When rhombohedral Ga<sub>2</sub>Al<sub>3</sub>Zn<sub>3</sub> (space group R-3m) is calculated with MACE-MPA-0 (machine-learned potential) (remark: doubtful: the cell and its end members may not have kept one structure), the mixing energy relative to Zn<sub>3</sub>Ga<sub>5</sub> and Zn<sub>3</sub>Al<sub>5</sub> in the R-3m structure is 3.749 meV/atom.